Simulation summary

Crystal & Case & Method & Closest Al···C contact, Al of the molecule to C of an inhibitor [Å] & Vertical distance of the precursor's Al above the undisturbed layer's highest heavy atom [Å] & Adsorbate net charge from Bader analysis [e] \\
\hline
clean (111) surface of copper & hydridodimethylaluminium adsorbed on a full inhibitor layer of aniline (bound by aniline → C6H6N* + ½ H2; 5.4 per nm²), in-plane cell area 1.48 nm² & r2SCAN+rVV10 & 2.59 & 2.3 & 0.00 \\